First-principles data

1. cubic Zr4Ni5Au3Sn4 (P-43m, cubic): r2SCAN+rVV10 (remark: doubtful) density of states within about 0.4 eV of the Fermi energy 0.349 states/eV per atom